Simulation summary

dried a-SiO<sub>2</sub> substrate with strained Si exposed at the surface and free OH at 1.4 groups/nm², reaction BuSH → SBu* + H* (by S-H scission, opening one of the surface's Si-O bonds; BuSH = butanethiol), 1.45 nm² supercell / rev-vdW-DF2//r²SCAN+rVV10 (remark: not checked against measurements; one patch of a glass that a learned potential made; the slab has a lower form) / adsorbed-product state energy with respect to the isolated reactants: -1.85 eV
amorphous InGaZnO4, O atom (bonded to 2 Ga and 1 Zn; 3.25 Å from the defect) at an O vacancy (charge 0; the missing O was bonded to 1 Ga and 2 Zn; nearest metals Zn at 1.6 Å, Ga at 1.7 Å, Zn at 1.8 Å, Zn at 2.7 Å and Zn at 3.3 Å) / r2SCAN (remark: not checked against measurements; a learned potential made the glass; with the core hole its sign may differ) / initial-state O 1s binding energy relative to the average for oxygen in the defect-free film: -0.10 eV / initial-state O 1s core-level shift (CLS) from the same atom's binding energy in the pristine structure: -0.13 eV
hydroxylated monoclinic HfO2(-111), with 2.3 terminal OH and 2.3 bridging OH per nm², surface O atom (bonded to 2 H and Hf; donating an H bond to O; 0.4 Å above the adsorbate-free surface's top heavy atom) beside reacted CF3COOH (split into C2F3O2 (on Hf) and H (on O)), coverage 0.76 per nm² / HSE06 ΔSCF on r²SCAN+rVV10 geometries (remark: its lab check passed, but had no case like this; other products may be lower) / O 1s XPS binding energy referred to the vacuum level of the surface before adsorption and calibrated to a single measured peak: 538.43 eV / O 1s BE shift from the substrate signal: 3.24 eV
bixbyite indium sesquioxide [Ia-3, No. 206], O vacancy defect neighboring a C atom occupying an O lattice site, charge +1, spin 1/2, about C1 symmetry, nucleus: In with 5 O at 2.12 to 2.23 Å and 1 C at 2.45 Å, 2.45 Å from the atom with the most spin / DD-PBE0 on HSE06 geometries (remark: this charge is never the stable one; the isotropic part lacks core polarization) / Fermi contact hyperfine parameter a of ¹¹⁵In: 322 MHz / anisotropic ¹¹⁵In hyperfine interaction constant b (A∥ = a + 2b): 36.6 MHz
silicon, substitutional Au dopant neighboring a substitutional Al dopant, charge +1, spin 1/2, about Cs symmetry, nucleus: Si with 4 Si at 2.35 to 2.36 Å, 3.74 Å from the atom with the most spin, mean of 2 alike / HSE06 (remark: the isotropic part lacks core polarization) / isotropic hyperfine constant a(²⁹Si): -12.6 MHz / anisotropic HF interaction constant b for ²⁹Si (defined by A∥ = a + 2b): -4.42 MHz
adsorbate-free Ru(0001), surface Ru atom (bonded to 9 Ru, and to N and Zr of the adsorbate; 0.2 Å above the adsorbate-free surface's top heavy atom) beside intact adsorbed Zr(NMe2)4, adsorbed at a surface density of 0.99 × 10¹⁴ per cm² / r²SCAN ΔSCF on r²SCAN+rVV10 geometries (remark: its lab check passed, but had no case like this) / Ru 3d5/2 binding energy (referenced to the Fermi level, calibrated to one measured line): 279.77 eV / Ru 3d5/2 BE shift from the substrate signal: -0.23 eV / initial-state Ru 3d5/2 chemical shift referenced to the substrate signal: -0.25 eV / screening component of the substrate-referenced ruthenium 3d5/2 binding-energy shift: 0.02 eV
adsorbate-free Mo(110), Si atom (bonded to O and 3 C) of intact adsorbed SiMe3(OEt), adsorbed at a surface density of 0.89 × 10¹⁴ per cm² / r²SCAN ΔSCF on r²SCAN+rVV10 geometries (remark: not checked against measurements) / initial-state part of the Si 2p3/2 shift (relative to Si bonded to O and 3 C in gaseous SiMe3(OEt), after adding the adsorbate-free surface's work function): 1.96 eV